AlGa3N4(010) [wurtzite (11-20)] on an InGaP2(100) [zincblende (110)] substrate was studied in r²SCAN+rVV10 with HSE06 band edges, where its valence offset (film less substrate) equals -1.32 eV and its conduction offset (film less substrate) equals 0.63 eV.